When neutral As on the B site (next to 6 B) in icosahedral boron arsenide (B6As) (28-atom cell, As-rich) is calculated with PET-OMat-S+D3(BJ) (machine-learned potential), the energy of formation is 3.2 eV.

We ran GGA-PBEsol on the neutral C vacancy in HfTi2CN2 (P-3m1, No. 164) (24-atom cell, from the pure elements) and found that its energy of formation is 1.2 eV.